Relaxed structures from a DFT study of Y on Mg's site in Mg3CdTe4 (P-43m)

They can include metastable forms and reference structures, such as a clean host or a free molecule. Learned potentials proposed many of the starting structures, and made any amorphous part.

A periodic cell (Cd6Mg17Te24Y, charge +1), relaxed in r2SCAN+rVV10 with forces of up to 0.16 eV/Å left:
48
Lattice="6.4584 -6.4584 6.4584 6.4584 -6.4584 -6.4584 6.4584 12.9167 0" pbc="T T T"
Te 8.15 -4.927 -4.94
Te 11.282 -1.646 -4.832
Te 8.092 1.626 -4.826
Te 11.26 4.809 -4.832
Mg 9.746 0.042 -3.264
Mg 9.615 6.399 -3.268
Mg 9.72 -6.498 -3.216
Y 6.437 -3.226 -3.237
Mg 6.466 3.221 -3.232
Mg 12.888 3.216 -3.242
Te 11.272 -4.808 -1.665
Te 4.824 1.618 -1.661
Te 14.525 4.824 -1.669
Te 14.555 -1.646 -1.635
Te 11.29 1.635 -1.621
Te 8.079 4.796 -1.624
Te 8.184 -1.539 -1.537
Te 11.177 7.982 -1.542
Cd 12.972 -6.398 -0.084
Mg 16.078 3.19 -0.057
Mg 16.138 -3.248 -0.013
Cd 12.923 -0.019 -0.018
Mg 9.684 3.217 -0.003
Mg 3.271 3.252 -0.05
Cd 6.449 6.447 -0.016
Mg 9.607 9.695 0.042
Mg 9.749 -3.253 0.051
Cd 6.416 0.064 0.064
Cd 12.942 6.375 0.058
Te 11.18 -7.988 1.51
Te 8.066 -4.808 1.614
Te 4.813 -1.654 1.615
Te 11.307 -1.633 1.646
Te 14.536 1.628 1.626
Te 11.254 4.805 1.649
Te 8.056 8.07 1.644
Te 8.105 1.636 1.652
Mg 9.619 -6.416 3.241
Mg 6.44 -3.231 3.22
Mg 9.696 -0.014 3.224
Mg 6.471 3.242 3.22
Mg 12.884 3.196 3.218
Mg 9.663 6.451 3.224
Te 8.09 -1.651 4.802
Te 11.27 1.616 4.825
Te 14.539 4.796 4.79
Te 11.265 8.093 4.803
Cd 12.841 6.379 6.375

A periodic cell (Cd6Mg17Te24Y, charge -1), relaxed in r2SCAN+rVV10 with forces of up to 0.15 eV/Å left:
48
Lattice="6.4584 -6.4584 6.4584 6.4584 -6.4584 -6.4584 6.4584 12.9167 0" pbc="T T T"
Te 8.369 -4.913 -4.919
Te 11.309 4.635 -4.884
Te 8.133 1.579 -4.839
Y 6.236 -3.461 -3.431
Mg 9.876 6.524 -3.398
Mg 9.734 -0.059 -3.265
Mg 6.534 3.23 -3.266
Mg 9.749 -6.531 -3.198
Mg 12.917 3.189 -3.216
Te 11.337 -4.827 -1.674
Te 8.096 -1.679 -1.68
Te 14.567 -1.669 -1.651
Te 4.886 1.63 -1.711
Te 8.18 4.862 -1.742
Te 11.282 1.572 -1.645
Te 14.572 4.769 -1.62
Te 11.146 7.981 -1.342
Cd 12.986 -6.442 -0.065
Mg 16.166 -3.308 -0.052
Mg 3.349 3.235 -0.052
Mg 9.684 3.218 -0.079
Cd 6.532 6.45 -0.093
Mg 9.706 -3.277 -0.047
Cd 6.459 -0.011 -0.041
Cd 12.916 -0.045 -0.009
Mg 16.225 3.091 0.003
Mg 9.512 9.819 0.006
Cd 12.971 6.334 0.099
Cd 18.312 0.976 0.965
Te 11.117 -7.87 1.517
Te 8.116 -4.823 1.611
Te 11.287 -1.7 1.602
Te 4.849 -1.643 1.593
Te 8.12 1.602 1.581
Te 14.481 1.614 1.626
Te 11.272 4.706 1.639
Te 4.912 4.836 1.584
Te 8.062 8.069 1.623
Mg 9.677 6.409 3.147
Mg 6.453 -3.251 3.172
Mg 9.707 -0.043 3.178
Mg 6.503 3.212 3.178
Mg 13 3.269 3.31
Mg 9.543 -6.468 3.355
Te 11.27 8.048 4.648
Te 8.117 -1.681 4.791
Te 11.293 1.577 4.76
Te 14.367 4.974 4.957

A periodic cell (Cd6Mg17Te24Y, charge -3), relaxed in r2SCAN+rVV10 with forces of up to 0.10 eV/Å left:
48
Lattice="6.4584 -6.4584 6.4584 6.4584 -6.4584 -6.4584 6.4584 12.9167 0" pbc="T T T"
Te 8.393 -5.18 -4.896
Te 11.289 4.73 -4.853
Y 6.457 -3.226 -3.67
Mg 9.547 -0.114 -3.351
Mg 9.791 6.531 -3.337
Mg 12.86 -3.305 -3.194
Mg 12.928 3.218 -3.239
Mg 9.887 -6.503 -3.042
Te 14.583 -1.629 -1.727
Te 11.246 1.554 -1.739
Te 8.105 4.875 -1.73
Te 4.735 1.738 -1.608
Te 14.62 4.7 -1.609
Te 11.531 -4.966 -1.486
Te 8.096 -1.657 -1.517
Te 11.263 8.095 -1.534
Mg 9.798 -3.366 -0.094
Cd 12.919 -0.015 -0.087
Mg 9.678 3.212 -0.142
Cd 6.436 6.459 -0.086
Mg 9.562 9.799 -0.104
Mg 16.145 -3.228 -0.047
Cd 6.364 0.06 -0.034
Cd 12.981 6.381 -0.049
Mg 9.884 -9.827 0.114
Mg 3.017 3.359 0.113
Cd 11.876 -11.864 0.943
Cd 13.933 -7.5 0.933
Te 11.31 -1.66 1.543
Te 8.078 1.692 1.543
Te 11.274 4.748 1.534
Te 8.045 8.105 1.538
Te 10.964 -7.744 1.563
Te 8.094 -4.842 1.556
Te 14.544 -4.728 1.605
Te 4.795 -1.642 1.561
Te 14.46 1.615 1.612
Te 4.902 4.821 1.614
Mg 6.446 -3.242 3.064
Mg 9.68 -0.006 3.061
Mg 9.672 6.447 3.057
Mg 12.882 -3.24 3.217
Mg 12.952 3.287 3.253
Mg 9.461 -6.429 3.418
Te 8.104 -1.639 4.559
Te 11.245 8.079 4.557
Te 11.233 1.612 4.734
Te 14.282 4.938 4.967

A periodic cell (Cd6Mg17Te24Y, charge -2, atomic moments summing to 0.5 μB), relaxed in r2SCAN+rVV10 with forces of up to 0.18 eV/Å left:
48
Lattice="6.4584 -6.4584 6.4584 6.4584 -6.4584 -6.4584 6.4584 12.9167 0" pbc="T T T"
Te 8.427 -5.1 -4.912
Te 11.211 4.793 -4.849
Y 6.516 -3.166 -3.593
Mg 9.581 -0.062 -3.325
Mg 12.878 3.223 -3.286
Mg 12.84 -3.31 -3.211
Mg 9.671 6.451 -3.248
Mg 9.897 -6.513 -3.077
Te 14.545 -1.622 -1.74
Te 4.79 1.641 -1.677
Te 11.261 1.581 -1.71
Te 8.059 4.817 -1.658
Te 14.486 4.828 -1.708
Te 11.206 8.097 -1.596
Te 11.508 -4.979 -1.506
Te 8.16 -1.639 -1.484
Mg 9.823 -3.382 -0.056
Mg 16.135 -3.217 -0.115
Cd 12.917 -0.023 -0.065
Mg 9.694 3.212 -0.082
Mg 16.087 3.215 -0.055
Mg 9.547 9.809 -0.101
Cd 6.4 0.036 -0.005
Mg 3.141 3.311 -0.032
Cd 12.914 6.449 -0.022
Cd 6.43 6.464 -0.036
Cd 12.15 -12.057 0.773
Cd 13.921 -7.51 0.959
Te 10.901 -7.895 1.529
Te 8.069 -4.826 1.578
Te 14.589 -4.725 1.571
Te 4.811 -1.675 1.567
Te 11.322 -1.664 1.572
Te 14.514 1.604 1.6
Te 8.083 1.675 1.572
Te 4.86 4.813 1.607
Te 11.29 4.777 1.586
Te 8.07 8.114 1.571
Mg 6.47 -3.217 3.133
Mg 9.701 -0.001 3.092
Mg 9.673 6.447 3.118
Mg 12.917 -3.269 3.184
Mg 12.989 3.281 3.255
Mg 9.461 -6.474 3.361
Te 8.118 -1.62 4.609
Te 11.277 1.618 4.74
Te 11.21 8.145 4.679
Te 14.28 4.965 4.978

A periodic cell (Cd6Mg17Te24Y, atomic moments summing to 0.5 μB), relaxed in r2SCAN+rVV10 with forces of up to 0.12 eV/Å left:
48
Lattice="6.4584 -6.4584 6.4584 6.4584 -6.4584 -6.4584 6.4584 12.9167 0" pbc="T T T"
Cd 5.818 -5.776 -5.764
Te 8.461 -4.915 -4.93
Te 8.151 1.608 -4.844
Te 11.23 4.705 -4.807
Y 6.33 -3.469 -3.461
Mg 9.812 -6.58 -3.186
Mg 9.715 -0.041 -3.243
Mg 12.919 3.18 -3.235
Mg 9.663 6.376 -3.249
Te 11.324 -4.825 -1.662
Te 8.068 -1.677 -1.675
Te 14.553 -1.65 -1.656
Te 4.868 1.587 -1.733
Te 14.493 4.846 -1.663
Te 11.291 1.588 -1.637
Te 8.061 4.782 -1.628
Te 11.119 7.991 -1.474
Mg 16.163 -3.274 -0.082
Mg 16.099 3.204 -0.082
Mg 3.381 3.275 -0.128
Cd 12.979 -6.415 -0.042
Mg 9.706 -3.255 -0.035
Cd 6.435 -0.006 -0.017
Cd 12.945 -0.007 0.009
Mg 9.696 3.198 -0.033
Cd 6.474 6.479 -0.015
Mg 9.518 9.814 -0.035
Cd 12.911 6.411 0.084
Te 11.134 -7.948 1.509
Te 8.123 -4.837 1.61
Te 4.862 -1.703 1.587
Te 11.295 -1.667 1.598
Te 8.108 1.593 1.597
Te 14.57 1.63 1.641
Te 11.291 4.736 1.643
Te 4.868 4.827 1.613
Te 8.1 8.081 1.627
Mg 6.496 -3.257 3.194
Mg 12.951 -3.256 3.172
Mg 9.715 -0.024 3.19
Mg 6.493 3.211 3.182
Mg 9.69 6.406 3.177
Mg 9.538 -6.511 3.337
Mg 13.019 3.277 3.301
Te 11.235 8.116 4.718
Te 8.11 -1.645 4.798
Te 11.313 1.603 4.767
Te 14.328 5.005 4.988

A periodic cell (Cd6Mg17Te24Y, charge -2, atomic moments summing to 0.5 μB), relaxed in r2SCAN+rVV10 with forces of up to 0.14 eV/Å left:
48
Lattice="6.4584 -6.4584 6.4584 6.4584 -6.4584 -6.4584 6.4584 12.9167 0" pbc="T T T"
Te 8.37 -4.92 -4.936
Te 11.298 4.633 -4.856
Te 8.129 1.594 -4.844
Y 6.212 -3.425 -3.443
Mg 9.898 6.58 -3.392
Mg 9.726 -0.047 -3.272
Mg 6.54 3.231 -3.262
Mg 9.744 -6.526 -3.209
Mg 12.942 3.2 -3.21
Te 11.328 -4.796 -1.705
Te 8.111 -1.672 -1.677
Te 14.569 -1.66 -1.655
Te 4.893 1.62 -1.71
Te 11.286 1.578 -1.653
Te 8.19 4.871 -1.748
Te 14.609 4.751 -1.622
Te 11.179 8 -1.347
Cd 12.947 -6.463 -0.069
Mg 3.346 3.224 -0.058
Mg 9.678 3.213 -0.076
Cd 6.54 6.461 -0.091
Mg 9.695 -3.292 -0.045
Mg 16.166 -3.299 -0.044
Cd 6.458 -0.027 -0.043
Cd 12.905 -0.049 -0.008
Mg 16.253 3.078 0.036
Mg 9.536 9.815 -0.043
Cd 12.959 6.323 0.098
Cd 18.319 0.97 0.963
Te 11.086 -7.865 1.542
Te 8.138 -4.835 1.638
Te 4.85 -1.653 1.589
Te 11.283 -1.708 1.599
Te 8.113 1.599 1.584
Te 14.463 1.615 1.624
Te 4.908 4.844 1.573
Te 8.076 8.087 1.618
Te 11.25 4.67 1.664
Mg 9.681 6.412 3.135
Mg 6.47 -3.261 3.162
Mg 9.704 -0.052 3.177
Mg 6.497 3.227 3.171
Mg 12.995 3.266 3.319
Mg 9.536 -6.506 3.389
Te 11.275 8.045 4.636
Te 8.133 -1.695 4.774
Te 11.283 1.575 4.763
Te 14.316 4.979 4.991

A periodic cell (Cd12Mg35Te48Y, charge +1), relaxed in r2SCAN+rVV10 with forces of up to 0.11 eV/Å left:
96
Lattice="6.4584 12.9167 6.4584 6.4584 6.4584 -12.9167 -6.4584 12.9167 -6.4584" pbc="T T T"
Te 1.631 17.741 -14.561
Mg 3.231 16.158 -12.914
Mg 3.294 22.577 -12.86
Cd 0.047 19.308 -12.839
Te 4.737 11.386 -11.387
Te 1.614 14.576 -11.3
Te -1.657 17.729 -11.267
Te 4.821 17.748 -11.285
Te 1.638 21.018 -11.269
Te 4.843 24.218 -11.268
Y 6.45 9.688 -9.69
Mg 3.166 12.977 -9.665
Mg 0.002 16.156 -9.683
Mg 6.457 16.167 -9.69
Mg 3.234 19.37 -9.676
Mg 0.002 22.61 -9.668
Mg 6.455 22.595 -9.689
Mg 3.231 25.832 -9.674
Mg 6.456 29.05 -9.69
Te 1.627 11.281 -8.105
Te -1.623 14.538 -8.116
Te 4.817 14.567 -8.103
Te 1.632 17.742 -8.093
Te 8.091 17.747 -8.092
Te 4.82 21.013 -8.096
Te 1.635 24.204 -8.089
Te 8.071 24.216 -8.112
Te 4.816 27.479 -8.094
Te 4.727 7.994 -7.995
Te 8.179 11.386 -7.993
Cd 0.009 12.929 -6.459
Mg -3.168 16.178 -6.516
Mg 3.224 16.159 -6.453
Mg 9.681 16.152 -6.467
Cd 0.011 19.389 -6.466
Cd 6.444 19.373 -6.466
Mg 3.227 22.603 -6.463
Mg 9.62 22.578 -6.518
Cd 6.441 25.839 -6.463
Mg 3.162 9.721 -6.402
Cd 6.407 13.002 -6.382
Te -4.743 14.458 -4.926
Te 1.614 8.08 -4.806
Te -1.618 11.269 -4.849
Te 4.822 11.278 -4.817
Te 1.641 14.553 -4.826
Te 8.109 14.575 -4.799
Te -1.625 17.743 -4.829
Te 4.821 17.745 -4.825
Te 11.279 17.737 -4.819
Te 1.64 21.009 -4.828
Te 8.083 21.011 -4.826
Te 4.823 24.196 -4.834
Mg 9.614 19.316 -3.258
Mg -3.163 19.432 -3.26
Mg 0.004 22.604 -3.253
Mg 3.229 6.466 -3.221
Mg 0.003 9.7 -3.228
Mg -3.169 12.865 -3.209
Mg 3.222 12.921 -3.222
Mg 0.012 16.148 -3.232
Mg 6.434 16.147 -3.224
Mg 3.224 19.372 -3.233
Mg 6.441 22.603 -3.236
Mg 3.231 25.829 -3.248
Te -1.656 8.115 -1.659
Te 1.65 24.181 -1.658
Te 1.627 4.815 -1.646
Te 4.819 8.097 -1.634
Te 1.633 11.284 -1.634
Te 4.815 14.548 -1.636
Te -1.63 14.554 -1.641
Te 1.635 17.739 -1.638
Te 8.066 17.722 -1.617
Te -1.613 21.032 -1.624
Te 4.818 21.008 -1.645
Cd 0.053 6.546 -0.08
Mg 3.236 9.701 -0.005
Cd 0.009 12.918 0.004
Cd 6.454 12.92 -0.005
Mg 3.223 16.142 -0.006
Mg 9.676 16.135 0.002
Cd 0.018 19.379 -0.002
Cd 6.437 19.378 0
Mg 3.232 22.593 -0.009
Te 1.64 8.108 1.642
Te 4.825 11.285 1.63
Te 8.089 14.546 1.635
Te 1.633 14.555 1.633
Te 4.812 17.736 1.628
Te 1.64 21.019 1.635
Mg 3.218 12.907 3.212
Mg 6.449 16.143 3.206
Mg 3.224 19.371 3.214
Te 4.81 14.556 4.806
Cd 6.404 12.844 6.373

A periodic cell (Cd12Mg35Te48Y, charge -1), relaxed in r2SCAN+rVV10:
96
Lattice="6.4584 12.9167 6.4584 6.4584 6.4584 -12.9167 -6.4584 12.9167 -6.4584" pbc="T T T"
Mg 3.155 12.925 -16.062
Mg -0.051 16.166 -16.084
Mg 3.274 19.396 -16.065
Te 4.739 14.63 -14.51
Te 1.582 17.812 -14.497
Te 4.797 21.075 -14.458
Te 4.768 27.512 -14.526
Mg 3.166 16.217 -12.857
Mg 3.19 22.679 -12.853
Mg 3.274 9.636 -12.809
Cd -0.062 12.954 -12.838
Cd 6.417 19.439 -12.828
Cd 6.395 25.935 -12.836
Cd 0.014 19.363 -12.738
Cd 5.338 7.474 -11.862
Te 4.671 11.567 -11.303
Te 8.063 14.625 -11.197
Te 1.555 14.652 -11.229
Te -1.705 17.764 -11.187
Te 4.766 17.794 -11.212
Te 1.618 21.085 -11.188
Te 8.024 21.078 -11.205
Te 4.772 24.268 -11.206
Te 8.074 27.513 -11.206
Y 6.23 9.514 -9.83
Mg 3.311 6.57 -9.74
Mg 9.616 19.4 -9.654
Mg -0.108 9.756 -9.607
Mg 9.643 12.942 -9.625
Mg 3.102 13.061 -9.575
Mg -0.042 16.218 -9.6
Mg 6.401 16.21 -9.61
Mg 3.204 19.438 -9.596
Mg 6.421 22.694 -9.593
Mg 3.166 25.892 -9.61
Te -1.655 14.581 -8.077
Te 1.584 11.328 -8.02
Te 8.003 11.309 -8.046
Te 4.762 14.628 -8.002
Te 1.592 17.818 -8.006
Te 8.02 17.798 -8.013
Te 4.772 21.09 -8.017
Te 8.061 24.222 -7.958
Te 1.569 24.265 -8.005
Te 4.77 27.509 -8.013
Te 4.672 8.055 -7.767
Mg 3.155 3.306 -6.436
Cd -0.061 6.511 -6.437
Cd -0.067 12.972 -6.389
Cd 6.38 12.951 -6.388
Mg 9.597 16.132 -6.416
Mg -3.16 16.226 -6.43
Mg 3.173 16.22 -6.357
Cd 6.394 19.447 -6.373
Cd 0.001 19.501 -6.356
Mg 3.189 22.688 -6.37
Mg 3.095 9.773 -6.276
Te -4.601 14.524 -4.859
Te -1.662 11.292 -4.78
Te 11.191 17.612 -4.774
Te -1.63 17.83 -4.764
Te 1.543 8.109 -4.711
Te 4.758 11.347 -4.714
Te 1.579 14.602 -4.746
Te 7.997 14.573 -4.749
Te 4.767 17.806 -4.733
Te 1.605 21.117 -4.713
Te 7.976 21.087 -4.73
Te 4.743 24.294 -4.725
Mg -0.046 3.277 -3.185
Mg -0.057 9.744 -3.158
Mg 3.17 6.491 -3.146
Mg 6.412 9.746 -3.143
Mg 3.178 12.998 -3.123
Mg -0.038 16.212 -3.149
Mg 6.426 16.229 -3.139
Mg 3.178 19.447 -3.137
Mg 0.03 22.757 -3.058
Mg 3.066 25.816 -3.068
Te 4.777 8.134 -1.575
Te 1.583 11.332 -1.553
Te 8.074 17.86 -1.617
Te 1.584 4.863 -1.544
Te 4.778 14.636 -1.547
Te 1.577 17.81 -1.544
Te 4.736 21.097 -1.537
Te 1.419 24.412 -1.41
Cd 0.001 6.617 0.001
Mg 3.066 22.752 -0.004
Mg 3.205 9.743 0.067
Cd 6.402 12.999 0.11
Mg 3.173 16.215 0.092
Te 4.789 11.312 1.703
Te 8.077 14.622 1.697
Te 4.786 17.812 1.695
Te 4.748 14.594 4.742

A periodic cell (Cd12Mg35Te48Y, atomic moments summing to 0.5 μB), relaxed in r2SCAN+rVV10:
96
Lattice="6.4584 12.9167 6.4584 6.4584 6.4584 -12.9167 -6.4584 12.9167 -6.4584" pbc="T T T"
Mg 3.231 25.836 -16.139
Te 4.778 14.584 -14.56
Te 4.807 27.477 -14.564
Te 1.613 17.761 -14.538
Te 4.848 21.028 -14.51
Mg 3.212 16.166 -12.897
Cd 6.471 19.385 -12.88
Mg 3.213 22.612 -12.916
Cd 6.433 25.867 -12.9
Cd 0.02 19.33 -12.817
Cd 5.839 7.143 -12.229
Te 4.686 11.45 -11.398
Te 1.599 14.586 -11.292
Te 8.089 14.572 -11.253
Te 4.808 17.755 -11.268
Te 1.629 21.032 -11.257
Te 8.086 21.022 -11.252
Te 4.79 24.212 -11.286
Te 8.079 27.498 -11.276
Te -1.676 17.732 -11.249
Y 6.31 9.469 -9.903
Mg 0 16.171 -9.68
Mg 6.44 16.165 -9.671
Mg 9.67 19.348 -9.691
Mg 3.226 19.389 -9.66
Mg 6.422 22.616 -9.69
Mg 3.204 25.839 -9.675
Mg 9.634 25.847 -9.683
Mg 6.442 29.042 -9.653
Mg 3.146 12.996 -9.64
Te 11.202 21.084 -8.165
Te 1.609 11.292 -8.082
Te 8.032 11.259 -8.126
Te -1.616 14.538 -8.149
Te 4.803 14.574 -8.076
Te 1.62 17.766 -8.071
Te 8.062 17.755 -8.071
Te 4.804 21.033 -8.073
Te 1.616 24.217 -8.066
Te 7.999 24.249 -8.089
Te 4.775 27.485 -8.07
Te 4.678 7.98 -7.923
Mg 9.658 16.127 -6.476
Mg -3.086 16.229 -6.548
Mg 9.6 22.614 -6.512
Mg 3.141 9.737 -6.37
Cd -0.027 12.946 -6.439
Cd 6.423 12.924 -6.445
Mg 3.215 16.176 -6.43
Cd 0.031 19.444 -6.423
Cd 6.437 19.4 -6.434
Mg 3.218 22.629 -6.425
Cd 6.376 25.843 -6.412
Te -4.458 14.496 -4.889
Te 1.595 8.081 -4.786
Te -1.613 11.241 -4.839
Te 4.808 11.293 -4.796
Te 8.063 14.546 -4.823
Te 1.629 14.56 -4.809
Te 11.198 17.661 -4.754
Te -1.601 17.785 -4.812
Te 4.809 17.762 -4.798
Te 8.069 21.035 -4.797
Te 1.627 21.069 -4.767
Te 4.763 24.226 -4.763
Mg -0.008 3.258 -3.246
Mg 3.216 6.477 -3.209
Mg -0.006 9.695 -3.206
Mg 6.45 9.707 -3.198
Mg -3.099 12.831 -3.15
Mg 3.211 12.932 -3.198
Mg 6.427 16.141 -3.216
Mg 0.006 16.164 -3.213
Mg 9.608 19.322 -3.221
Mg 3.215 19.404 -3.202
Mg 6.405 22.614 -3.214
Mg 0.065 22.712 -3.108
Mg 3.089 25.766 -3.104
Te 1.619 4.835 -1.615
Te 4.815 8.103 -1.624
Te 1.626 11.283 -1.608
Te 4.799 14.558 -1.609
Te 8.005 17.747 -1.587
Te 1.619 17.763 -1.609
Te 4.754 21.073 -1.606
Te 1.396 24.416 -1.41
Cd 0.03 6.561 -0.052
Mg 3.089 22.731 -0.054
Mg 3.24 9.7 0.024
Cd 6.434 12.932 0.039
Mg 3.209 16.161 0.021
Mg 9.633 16.152 0.018
Cd 6.376 19.425 0.003
Te 4.827 11.269 1.659
Te 8.086 14.552 1.667
Te 4.788 17.766 1.656

A periodic cell (Cd6Mg17Te24Y, atomic moments summing to 0.6 μB), relaxed in r2SCAN+rVV10 with forces of up to 0.12 eV/Å left:
48
Lattice="6.4584 -6.4584 6.4584 6.4584 -6.4584 -6.4584 6.4584 12.9167 0" pbc="T T T"
Te 8.15 -4.944 -4.963
Te 11.266 -1.635 -4.843
Te 8.086 1.62 -4.836
Te 11.265 4.819 -4.84
Mg 9.698 -6.484 -3.234
Y 6.446 -3.229 -3.227
Mg 12.911 -3.193 -3.237
Mg 9.718 0.029 -3.248
Mg 6.464 3.207 -3.234
Mg 12.886 3.23 -3.242
Mg 9.64 6.412 -3.249
Te 11.249 -4.778 -1.688
Te 4.823 1.616 -1.66
Te 14.522 4.823 -1.666
Te 14.556 -1.639 -1.632
Te 11.286 1.64 -1.625
Te 8.08 4.791 -1.627
Te 8.186 -1.52 -1.515
Te 11.176 7.967 -1.522
Cd 12.918 -6.402 -0.094
Mg 16.1 3.213 -0.054
Mg 9.721 -3.242 0.043
Mg 16.138 -3.244 -0.001
Cd 12.918 -0.013 -0.016
Mg 3.249 3.23 -0.048
Mg 9.682 3.216 0.009
Cd 6.453 6.444 -0.015
Mg 9.634 9.683 0.038
Cd 6.447 0.057 0.058
Cd 12.912 6.385 0.053
Te 11.186 -7.978 1.494
Te 8.066 -4.816 1.627
Te 4.815 -1.648 1.626
Te 11.308 -1.634 1.648
Te 14.551 1.616 1.613
Te 8.053 8.073 1.648
Te 8.1 1.662 1.681
Te 11.26 4.778 1.674
Mg 9.64 -6.437 3.226
Mg 6.441 -3.231 3.221
Mg 9.688 -0.014 3.223
Mg 12.901 3.172 3.218
Mg 9.673 6.454 3.223
Te 8.088 -1.645 4.8
Te 11.269 1.613 4.829
Te 14.562 4.758 4.767
Te 11.266 8.09 4.801
Cd 12.897 6.383 6.364

A periodic cell (Cd6Mg17Te24Y, net moment 1 μB), relaxed in HSE06:
48
Lattice="6.4584 -6.4584 6.4584 6.4584 -6.4584 -6.4584 6.4584 12.9167 0" pbc="T T T"
Cd 5.846 -5.801 -5.794
Te 8.449 -4.899 -4.913
Te 8.148 1.605 -4.844
Te 11.226 4.713 -4.801
Y 6.324 -3.469 -3.459
Mg 9.663 6.391 -3.251
Mg 9.812 -6.573 -3.186
Mg 9.712 -0.043 -3.24
Mg 12.915 3.186 -3.23
Te 11.327 -4.826 -1.658
Te 8.066 -1.695 -1.69
Te 14.551 -1.649 -1.653
Te 4.87 1.586 -1.727
Te 14.5 4.846 -1.661
Te 11.289 1.59 -1.635
Te 8.065 4.786 -1.635
Te 11.127 8 -1.485
Mg 16.162 -3.272 -0.078
Mg 16.1 3.206 -0.071
Mg 3.381 3.273 -0.12
Cd 12.977 -6.424 -0.039
Mg 9.703 -3.256 -0.037
Cd 6.447 -0.015 -0.026
Cd 12.941 -0.008 0.007
Mg 9.693 3.201 -0.031
Cd 6.475 6.477 -0.02
Mg 9.525 9.808 -0.03
Cd 12.909 6.412 0.075
Te 11.147 -7.961 1.519
Te 8.117 -4.838 1.609
Te 4.863 -1.697 1.587
Te 11.292 -1.668 1.599
Te 8.105 1.593 1.599
Te 14.564 1.631 1.637
Te 11.288 4.744 1.644
Te 4.869 4.829 1.615
Te 8.093 8.084 1.63
Mg 6.494 -3.255 3.194
Mg 12.95 -3.255 3.172
Mg 9.711 -0.026 3.193
Mg 6.492 3.213 3.185
Mg 9.686 6.411 3.181
Mg 9.546 -6.509 3.33
Mg 13.013 3.276 3.297
Te 11.229 8.126 4.722
Te 8.109 -1.652 4.801
Te 11.31 1.607 4.767
Te 14.346 4.991 4.976

A periodic cell (Cd6Mg17Te24Y, net moment 1 μB), relaxed in HSE06 with forces of up to 0.15 eV/Å left:
48
Lattice="6.4584 -6.4584 6.4584 6.4584 -6.4584 -6.4584 6.4584 12.9167 0" pbc="T T T"
Te 8.139 -4.929 -4.954
Te 11.254 -1.633 -4.846
Te 8.087 1.613 -4.844
Te 11.268 4.822 -4.846
Mg 9.695 -6.48 -3.247
Y 6.454 -3.224 -3.218
Mg 12.901 -3.186 -3.238
Mg 9.707 0.024 -3.24
Mg 6.467 3.199 -3.239
Mg 12.888 3.237 -3.242
Mg 9.648 6.414 -3.241
Te 11.242 -4.777 -1.69
Te 4.827 1.61 -1.662
Te 14.525 4.829 -1.667
Te 14.549 -1.635 -1.632
Te 11.286 1.645 -1.628
Te 8.076 4.787 -1.63
Te 8.163 -1.534 -1.532
Te 11.192 7.975 -1.534
Cd 12.905 -6.408 -0.092
Mg 3.244 3.224 -0.052
Mg 16.108 3.222 -0.051
Mg 9.712 -3.23 0.033
Mg 16.136 -3.242 -0.006
Cd 12.915 -0.007 -0.011
Mg 9.681 3.216 0.01
Cd 6.451 6.44 -0.012
Mg 9.643 9.672 0.032
Cd 6.449 0.051 0.052
Cd 12.908 6.388 0.052
Te 11.211 -8.003 1.507
Te 8.072 -4.819 1.624
Te 4.821 -1.652 1.624
Te 14.561 1.616 1.613
Te 8.052 8.075 1.649
Te 11.308 -1.636 1.651
Te 8.09 1.664 1.679
Te 11.265 4.775 1.678
Mg 9.654 -6.45 3.212
Mg 6.445 -3.236 3.22
Mg 9.686 -0.013 3.221
Mg 12.911 3.167 3.22
Mg 9.674 6.454 3.223
Te 8.085 -1.644 4.8
Te 11.271 1.611 4.829
Te 14.567 4.759 4.768
Te 11.27 8.086 4.804
Cd 12.907 6.385 6.366

A periodic cell (Cd6Mg17Te24Y, charge -2, net moment 1 μB), relaxed in HSE06:
48
Lattice="6.4584 -6.4584 6.4584 6.4584 -6.4584 -6.4584 6.4584 12.9167 0" pbc="T T T"
Te 8.441 -5.076 -4.902
Te 11.201 4.787 -4.832
Y 6.52 -3.191 -3.615
Mg 9.566 -0.082 -3.324
Mg 12.875 3.215 -3.279
Mg 12.827 -3.315 -3.205
Mg 9.666 6.461 -3.244
Mg 9.899 -6.51 -3.059
Te 14.542 -1.63 -1.738
Te 4.78 1.648 -1.658
Te 11.25 1.576 -1.712
Te 8.057 4.824 -1.656
Te 14.483 4.82 -1.696
Te 11.222 8.12 -1.625
Te 11.509 -4.975 -1.487
Te 8.127 -1.662 -1.511
Mg 9.81 -3.375 -0.067
Mg 16.141 -3.216 -0.108
Cd 12.912 -0.019 -0.072
Mg 9.692 3.213 -0.084
Mg 9.551 9.803 -0.115
Cd 6.401 0.032 -0.007
Mg 16.074 3.217 -0.042
Mg 3.142 3.333 -0.025
Cd 6.432 6.469 -0.034
Cd 12.898 6.465 -0.031
Cd 12.198 -12.093 0.736
Cd 13.932 -7.489 0.942
Te 10.925 -7.926 1.552
Te 8.087 -4.846 1.582
Te 14.6 -4.714 1.589
Te 4.796 -1.67 1.571
Te 11.325 -1.669 1.562
Te 14.502 1.603 1.602
Te 8.082 1.681 1.576
Te 4.867 4.821 1.61
Te 11.283 4.78 1.58
Te 8.071 8.116 1.57
Mg 6.472 -3.223 3.117
Mg 9.715 0.005 3.083
Mg 9.673 6.448 3.123
Mg 12.91 -3.27 3.197
Mg 12.996 3.292 3.252
Mg 9.473 -6.496 3.374
Te 8.132 -1.622 4.591
Te 11.285 1.628 4.735
Te 11.197 8.164 4.678
Te 14.266 4.969 4.996
